[transition-state theory with Eckart tunneling on r2SCAN-D4//ωB97X-D3(BJ)] bimolecular oxidative-addition reaction between W(CO)5(g) and H2O(g) producing WH(OH)(CO)5(g) (remark: the same calculation in ωB97M-V missed its lab check on rates; may be far slower at low pressure): log10 rate constant (cm3 molecule-1 s-1, 100 °C, high-P limit) = -23.0, log10 rate constant (cm3 molecule-1 s-1, 200 °C, high-P limit) = -20.8, log10 rate constant (cm3 molecule-1 s-1, 300 °C, high-P limit) = -19.4, log10 rate constant (cm3 molecule-1 s-1, 400 °C, high-P limit) = -18.3
[transition-state theory with Eckart tunneling on PBE0-D3(BJ)//ωB97X-D3(BJ)] gas-phase reaction HfCpCl3 + Si(OOH)(OSiH3)3 → Hf(OOSi(OSiH3)3)CpCl2 + HCl, second reactant: a molecular model of a hydroperoxide; surface modeled: silica (remark: not checked against measurements; another of the model's groups binds in the highest saddle, which may lie too low; overstated, as the saddle lies below the reactants): log10 rate constant (cm3 molecule-1 s-1, 100 °C, high-P limit) = -16.3, log10 rate constant (cm3 molecule-1 s-1, 200 °C, high-P limit) = -16.7, log10 rate constant (cm3 molecule-1 s-1, 300 °C, high-P limit) = -16.9, log10 rate constant (cm3 molecule-1 s-1, 400 °C, high-P limit) = -17.0
[transition-state theory with Eckart tunneling on r2SCAN-D4//ωB97X-D3(BJ)] the gas-phase abstraction Ir(EtCp)(cod) + H → Ir(cyclo[CH2CH2CHCHCH2CHCHCH])(EtCp) + H2, cod: 1,5-cyclooctadiene (remark: not checked against measurements): log10 rate constant (cm3 molecule-1 s-1, 100 °C, high-P limit) = -9.1, log10 rate constant (cm3 molecule-1 s-1, 200 °C, high-P limit) = -9.4, log10 rate constant (cm3 molecule-1 s-1, 300 °C, high-P limit) = -9.5, log10 rate constant (cm3 molecule-1 s-1, 400 °C, high-P limit) = -9.6
[transition-state theory with Eckart tunneling on ωB97M-V//ωB97X-D3(BJ)] gas-phase reaction MoO2Br2 + SiH3OSiOSiH3 → MoO2(SiBr(OSiH3)2)Br, second reactant: a molecular model of a twofold Si, which is a silylene; surface modeled: silica (remark: not checked against measurements; in ωB97M-V at 300 °C it's limited by collisions, so only an upper bound; overstated, as the saddle lies below the reactants): log10 rate constant (cm3 molecule-1 s-1, 100 °C, high-P limit) = -9.6, log10 rate constant (cm3 molecule-1 s-1, 200 °C, high-P limit) = -9.6, log10 rate constant (cm3 molecule-1 s-1, 300 °C, high-P limit) = -9.5, log10 rate constant (cm3 molecule-1 s-1, 400 °C, high-P limit) = -9.5